DFT results

The mean spectrum of 8 random O atoms in amorphous InGaZnO4 (cooled at 3 K/ps) (defect-free, quenched sample 5, 1 eV broadening, energy scale calibrated to ZnO's measured peak) was studied in LAK with a full core hole on r2SCAN geometries (remark: not checked against measurements; a learned potential made the glass), where its peak cross-section of the O K-edge absorption (the only peak) equals 0.95 Mb.

Within LAK with a full core hole on r2SCAN geometries, the mean spectrum of 56 random O atoms in amorphous In-Zn mixed oxide with a molar In-to-Zn ratio of 1:2 (defect-free, 1 eV broadening, energy scale calibrated to ZnO's measured peak) (remark: not checked against measurements; a learned potential made the glass) is found to have a peak cross-section of the O K-edge absorption (the only peak) of 0.91 Mb.

An O atom (neighbours Ga at 1.93 Å (which has 4 O), In at 2.18 Å (6 O), In at 2.26 Å (4 O), In at 2.27 Å (6 O); 2.56 Å from the defect) at an O vacancy (charge 0; the missing O was bonded to 2 In and 1 Ga; nearest metals In at 1.5 Å, In at 1.8 Å, Ga at 2.2 Å, In at 3.6 Å and Ga at 3.7 Å) in amorphous In-Ga-Zn-O (In:Ga:Zn = 3:2:1) (1 eV broadening, energy scale calibrated to ZnO's measured peak) was studied in LAK with a full core hole on r2SCAN geometries (remark: not checked against measurements; a learned potential made the glass; the structure isn't a minimum in HSE06), where its peak cross-section of the O K-edge absorption (1st of 3 peaks) equals 0.87 Mb, its peak cross-section of the O K-edge absorption (2nd of 3 peaks) equals 0.81 Mb and its peak cross-section of the O K-edge absorption (3rd of 3 peaks) equals 0.43 Mb.

Within LAK with a full core hole on r2SCAN geometries, an O atom (neighbours Ga at 1.87 Å (which has 4 O), Ga at 1.91 Å (4 O), Ga at 1.93 Å (4 O)) in amorphous In-Ga mixed oxide with a molar In-to-Ga ratio of 1:2 (defect-free, quenched sample 2, 1 eV broadening, energy scale calibrated to ZnO's measured peak) (remark: not checked against measurements; a learned potential made the glass) is found to have a peak cross-section of the O K-edge absorption (1st of 2 peaks) of 1.37 Mb and a peak cross-section of the O K-edge absorption (2nd of 2 peaks) of 0.86 Mb.